DFT results

Crystal, Case, Functional, Remark, Result
low-density amorphous InGaZnO4 (5.24 g/cm³), "O atom (bonded to 3 In and 1 Zn; 3.22 Å from the defect) at an O vacancy holding one H (charge +1; as H on metal; the missing O was bonded to 2 In and 1 Ga; nearest metals Ga at 1.8 Å, In at 2.3 Å, In at 2.4 Å, Ga at 3.3 Å and In at 3.4 Å)", r²SCAN, "such values missed their lab check; a learned potential made the glass; the sign means little, as η is near 1", ¹⁷O quadrupolar coupling constant C_Q 2.54 MHz; electric-field-gradient (EFG) asymmetry η 0.99
amorphous indium gallium zinc oxide with an atomic ratio of In:Ga:Zn = 3:2:1, "O atom (bonded to 2 In and 1 Ga; 3.28 Å from the defect) at an O vacancy (charge +2; the missing O was bonded to 4 In; nearest metals In at 2.4 Å, In at 2.6 Å, In at 2.6 Å, In at 2.7 Å and Ga at 3.8 Å)", HSE06 on r2SCAN geometries, such values missed their lab check; a learned potential made the glass, ¹⁷O quadrupolar coupling constant C_Q 5.72 MHz
amorphous In-Zn-O with In:Zn = 1:3, "O atom (bonded to 3 Zn; 2.87 Å from the defect) at an O vacancy (charge +2; the missing O was bonded to 4 Zn; nearest metals Zn at 2.4 Å, Zn at 2.5 Å, Zn at 2.6 Å, Zn at 2.6 Å and Zn at 3.3 Å)", HSE06 on r2SCAN geometries, such values missed their lab check; a learned potential made the glass; includes a lasting rearrangement of the glass, ¹⁷O quadrupolar coupling constant C_Q 4.40 MHz
amorphous indium gallium zinc oxide with an atomic ratio of In:Ga:Zn = 4:2:3, "O atom (bonded to 2 In and 2 Zn; 3.98 Å from the defect) at an O vacancy (charge +2; the missing O was bonded to 2 In, 1 Ga and 1 Zn; nearest metals Zn at 2.0 Å, In at 2.2 Å, Ga at 2.3 Å, In at 2.6 Å and Zn at 3.1 Å)", r²SCAN, such values missed their lab check; a learned potential made the glass, ¹⁷O quadrupolar coupling constant C_Q -2.65 MHz; electric-field-gradient (EFG) asymmetry η 0.34